Simulation summary

Formula; Symmetry; Case; Theory; Remark; Result
hcp Co; -; titanium on a lattice site (Ti(Co)), 2.78% Ti doping; r2SCAN; doubtful; "density of states within about 0.4 eV of the Fermi energy 0.845 states/eV per atom; spin polarization near the Fermi level -66.33 %; net spin magnetic moment per cell 58.69 Bohr magnetons; maximum spin magnetic moment on a single atom 1.861 Bohr magnetons"
B1 ZnO; -; ruthenium incorporated on the zinc sublattice (Ru(Zn)), 1 out of 27; SevenNet-0 (machine-learned potential); -; substitution energy 3.19 eV
BaGa2Si2; Cmcm; (110) surface, 11.9 Å film; BEEF-vdW; -; WF 3.23 eV
ordered GaSe0.75S0.25; Pmc2_1, No. 26; two-dimensional structure, thickness of 2 layers; r2SCAN+D3(BJ); doubtful; electron affinity (EA) 3.83 eV
Ti2MoAl5; P4/mmm, No. 123; hafnium incorporated on the titanium sublattice (Hf(Ti)) (site 2 of 2), 1 out of 8; LDA; doubtful: it includes the strain energy of another functional's geometry; substitution energy 0.22 eV
CrAsSe; P2_13, No. 198; -; MACE-MPA-0 (machine-learned potential); -; bulk modulus B0 62 GPa
BiRhBr6; C2, No. 5; two-dimensional structure, thickness of 3 layers; HISS; -; electron affinity (EA) 4.50 eV
CaTiSb2; R-3m, No. 166; niobium incorporated on the titanium sublattice (Nb(Ti)), 1 out of 7; r2SCAN; -; substitution energy 1.12 eV
CaIr4Si2; P4_2/mnm, No. 136; neutral iridium on the calcium site (Ir(Ca)), 28-atom host supercell, chemical potentials taken from the elemental phases; PET-MAD-S 1.6 (machine-learned potential); -; formation enthalpy 4.03 eV
Pd5CuIn2; Pbam, No. 55; -; optB88-vdW; -; density of states within about 0.4 eV of the Fermi energy 0.368 states/eV per atom
ordered InP0.5Sb0.5; Cm, No. 8; (0 1 0) surface, film thickness 4.4 Å; r2SCAN; -; electron affinity (EA) 3.54 eV
ordered MgSe0.25S0.25Te0.5; I-4, No. 82; -; SCAN+rVV10; -; mean atomic volume 28.3 A^3/atom
W2Ru5Ir; I4/mmm, No. 139; copper incorporated on the iridium sublattice (Cu(Ir)), 1 out of 4; r2SCAN; -; density of states within about 0.4 eV of the Fermi energy 0.753 states/eV per atom
Ru4Rh; P-3m1, No. 164; -; LDA; -; density of states within about 0.4 eV of the Fermi energy 0.923 states/eV per atom
AuCu2Zn; I4/mmm, No. 139; gallium incorporated on the gold sublattice (Ga(Au)), 1 out of 8; HSE06; -; density of states within about 0.4 eV of the Fermi energy 0.243 states/eV per atom
ZrWO4; I41/amd; -; HSE06; doubtful: it includes the strain energy of another functional's geometry; formation energy per atom -2.38 eV atom⁻¹